First-principles data

Q: What does r²SCAN give for GaN in the flat-layer P6_3/mmc-type hexagonal structure (planarity imposed), 4.17% of cation sites occupied by Gd (unstressed, disorder represented by a single Ga$_{46}$Gd$_{2}$N$_{48}$ quasirandom cell) (remark: not checked against measurements)?
A: The unit-cell dimension a is 3.334 Å and the lattice parameter c is 4.764 Å.